DFT results

r2SCAN meta-GGA predicts that Ga3B2P3Sb2 (R3m) (under biaxial strain of -0.5% in the (0001) plane) has an a-axis length of 3.774 Å, a lattice constant c of 47.25 Å, a ρ_calc of 4.849 g/cc, a mean NN distance of 2.251 Å, a shortest B nearest-neighbour distance of 1.969 Å and a d_max from B to its first coordination shell of 2.277 Å.

MACE-MPA-0 (machine-learned potential) gives Y2NiAuC (P4/mmm) a bulk modulus B of 105 GPa.

r2SCAN meta-GGA predicts that BeCd2Te3 (P3m1) (remark: without LO-TO splitting) has a highest-frequency Γ mode without LO–TO splitting of 472 cm^-1.

PBEsol+DMFT predicts that W3Ti (Fm-3m) has a maximum long-time d-shell magnetic moment in the paramagnetic phase of 0.118 μ_B, a largest instantaneous d-shell moment m_inst of 1.587 μ_B and a quasiparticle mass enhancement of 1.046.